Calculated properties

(11-20) 180° domain wall in wurtzite ZnS, the armchair inversion boundary; r²SCAN+rVV10 (remark: not checked against measurements); domain-wall energy: 200.7 mJ/m²; activation energy per unit area for moving the entire domain wall one step: 134.1 mJ/m²; electric field at which the barrier to whole-wall motion vanishes at 0 K: 22 MV/cm; polarization difference across the domain wall: 128.5 μC/cm²
the gas-phase ion-pair formation e⁻ + Ru(CO)4(PMe3) → Ru(CO)4⁻ + PMe3⁺ + e⁻; ωB97M-V//ωB97X-D3(BJ) (remark: not checked against measurements); 0 K thermochemical limit for the reaction: 7.97 eV